First-principles data

We ran RPA@PBEsol//r²SCAN+rVV10 on SiMe3(NMe2) adsorbed on Ru(0001), with a quarter layer of O in hcp hollows (2×2) (coverage 0.99 per nm², intact) (remark: not checked against measurements) and found that its adsorption energy (negative if bound) is -0.75 eV.
When adsorbed MoBr3 on Mo(110) with preadsorbed Br at 5.3 atoms/nm² (1.12 nm² cell) is calculated with r²SCAN+rVV10//rev-vdW-DF2 (remark: the same calculation in rev-vdW-DF2 missed its lab check on clean surfaces), the adsorption energy (negative if bound) is -4.05 eV.
We ran rev-vdW-DF2 on thiophene adsorbed on bare Rh(111) (coverage 1.01 per nm², intact) (remark: the same calculation in r2SCAN+rVV10 missed its lab check; at best metastable, as a reacted form is lower in r2SCAN+rVV10) and found that its adsorption energy (negative if bound) is -2.64 eV.
When tricarbonyl(1,3-cyclohexadiene)ruthenium adsorbed on TiN(111), with a full layer of O in the places of the next N (coverage 1.08 per nm², intact) is calculated with r²SCAN+rVV10 (remark: not checked against measurements; an idealized termination), the adsorption energy (negative if bound) is -0.63 eV.
We ran HSE06-D3//r²SCAN+rVV10 on Co(EtCp)2 adsorbed on hydroxylated α-Al2O3(0001), with 15.3 bridging OH per nm² (coverage 0.73 per nm², intact) (remark: not checked against measurements) and found that its adsorption energy (negative if bound) is -1.09 eV.
When CH3NH2 adsorbed on Si-terminated C54-TiSi2(111) is calculated with RPBE//rev-vdW-DF2 (remark: the same calculation in rev-vdW-DF2 missed its lab check), the adsorption energy (negative if bound) is -0.23 eV and the formation energy (against CH4(g), NH3(g) and H2(g)) is 0.93 eV.
We ran ωB97M-V//r²SCAN+rVV10 on TiCl4/chlorinated m-HfO2(-111) with 2.3 terminal + 6.9 bridging Cl nm⁻² (coverage 0.76 per nm², intact) (remark: not checked against measurements) and found that its adsorption energy (negative if bound) is -0.44 eV.
When Si(100)-(2×1) with one OH and one H on each dimer (OH all on the same side of the row) and adsorbed HfCl4 (coverage 0.85 per nm², intact) is calculated with RPA@PBEsol//r²SCAN+rVV10 (remark: not checked against measurements), the adsorption energy (negative if bound) is -1.14 eV.
We ran RPA+rSE@PBEsol//r²SCAN+rVV10 on AlMe2Cl adsorbed on Si0.5Ge0.5(100), with OH on each dimer's Si and H on its Ge, on alternate sides of the row (coverage 0.82 per nm², intact) (remark: not checked against measurements; one random arrangement of the alloy; counts from the monomer, though the vapour can be largely dimers) and found that its adsorption energy (negative if bound) is -1.58 eV.
We ran vdW-DF2 on Hf(NEtMe)4 adsorbed on bare CoSi2(111), ending in a Si-Co-Si trilayer (coverage 0.91 per nm², intact) (remark: not checked against measurements) and found that its adsorption energy (negative if bound) is -1.00 eV.
When SiH(NMe2)3 adsorbed on amorphous SiO2 with 4.1 OH per nm² (coverage 0.69 per nm², intact) is calculated with HSE06-D3//r²SCAN+rVV10 (remark: the same calculation in r2SCAN+rVV10 missed its lab check; one small patch, and a learned potential made the glass; the surface is metastable, as it has a lower form), the adsorption energy (negative if bound) is -1.34 eV.
When Zr(NEtMe)4 adsorbed on bare anatase TiO2(101) (coverage 0.52 per nm², intact) is calculated with rev-vdW-DF2//r²SCAN+rVV10 (remark: not checked against measurements; partly dissociated, with a bond stretched by over 18%), the adsorption energy (negative if bound) is -2.53 eV.
When SiMe3F adsorbed on Ir(111), with a quarter layer of O in fcc hollows (2×2) (coverage 0.98 per nm², intact) is calculated with rev-vdW-DF2 (remark: not checked against measurements), the adsorption energy (negative if bound) is -0.52 eV.
We ran rev-vdW-DF2//r²SCAN+rVV10 on BH3 adsorbed on the hydroxylated monoclinic ZrO2 (-111) surface (4.5 bridging OH/nm²) (coverage 0.75 per nm², intact) (remark: not checked against measurements; counts from the monomer, though the vapour can be largely dimers; a bond of the surface opens) and found that its adsorption energy (negative if bound) is -2.02 eV.
When SiH3(NMe2) adsorbed on β-Si3N4(0001) with 6.0 OH and 6.0 NH per nm² (coverage 0.67 per nm², intact) is calculated with ωB97M-V//r²SCAN+rVV10 (remark: not checked against measurements; the surface is metastable, as it has a lower form), the adsorption energy (negative if bound) is -0.67 eV.
We ran r²SCAN+rVV10 on GeCl4 adsorbate on a clean NiSi(010) substrate, space group Pnma (No. 62, standard setting), b shortest (coverage 0.89 per nm², intact) (remark: not checked against measurements; partly dissociated, with a bond stretched by over 18%; the thin slab distorts; the surface is metastable, as it has a lower form; at best metastable, as a reacted form is lower in r2SCAN+rVV10) and found that its adsorption energy (negative if bound) is -2.71 eV.
We ran RPBE-D3//r²SCAN+rVV10 on SiH(NMe2)3 adsorbed on hydroxylated hexagonal La2O3(0001), with 10.0 OH per nm² (coverage 0.83 per nm², intact) (remark: not checked against measurements; one of several forms of this termination; the surface is metastable, as it has a lower form) and found that its adsorption energy (negative if bound) is -0.79 eV.
When CH3CHNCH3/IrSi(011), Si-terminated, axes b < a < c is calculated with optB88-vdW//rev-vdW-DF2 (remark: the same calculation in rev-vdW-DF2 missed its lab check), the adsorption energy (negative if bound) is -1.70 eV and the formation energy (against CH4(g), NH3(g) and H2(g)) is 1.71 eV.
When Ge(100)-(2×1) with one OH and one H on each dimer (OH all on the same side of the row) and adsorbed O2 (coverage 0.78 per nm², intact) is calculated with RPBE-D3//r²SCAN+rVV10 (remark: not checked against measurements; at best metastable, as a reacted form is lower in r2SCAN+rVV10; a bond of the surface opens), the adsorption energy (negative if bound) is -0.51 eV.